* Cr₃Co₃Ir₂ (space group P6̄m2): LDA volumetric mass density 13.36 g/cm^3, mean distance to the closest neighbouring atom 2.457 Å, lattice parameter a 5.068 Å, lattice constant c 4.009 Å, average distance from the Co site to its 12 nearest neighbors 2.502 Å
* HfS₂ (space group P3̄m1), constrained to the HfSe₂ lattice: LDA (VWN) harmonic average of the effective mass of holes over crystal directions 0.917 m0